{"compound": "SrGd₂O₄(001) [Pnma] on Sr₂TiO₄(110) [I4/mmm]", "method": "r²SCAN+rVV10 with HSE06 band edges", "remark": "4f levels left out", "valence offset (film less substrate) [eV]": 0.191, "conduction offset (film less substrate) [eV]": 1.74}
{"compound": "KLaO₂(101̄4) [R3̄m] on Si(100) [Fd3̄m]", "method": "r²SCAN+rVV10 with HSE06 band edges", "valence offset (film less substrate) [eV]": -3.72, "conduction offset (film less substrate) [eV]": 0.299}
{"compound": "NaCl(100) [Fm3̄m]/CaCl₂(010) [Pnnm] interface", "method": "r²SCAN+rVV10", "work of separation [J/m²]": 0.210, "shortest distance across [Å]": 2.68, "interface dipole [eV]": -1.75}
{"compound": "Li₂S(111) [Fm3̄m]/BaO₂H₂(001) [P2₁/c] interface", "method": "r²SCAN+rVV10", "work of separation [J/m²]": 0.906, "shortest distance across [Å]": 1.93}